Simulation summary

| Formula | System | Method | Remark | Ground-state Zr partial charge from intrinsic atomic orbitals [e] |
|---|---|---|---|---|
| a-ZrO₂/a-Al₂O₃ stack | Zr atom (bonded to 6 O at 2.01 to 2.45 Å; 2.2 Å from the defect's centre; 2.8 Å into the amorphous ZrO2 from the interface) at an O vacancy (charge 0; 1.7 Å into the amorphous ZrO2 from the interface) in a stack | HSE06 | one small model of the interface | 1.48 |
| ZrO₂ on Si(001) with an interfacial SiO₂ layer | Zr atom (bonded to 8 O at 2.09 to 2.48 Å; 2.2 Å into the amorphous ZrO2 from the SiO2/ZrO2 interface nearest the channel's upper face) in a stack | HSE06 | one small model of the interface | 1.58 |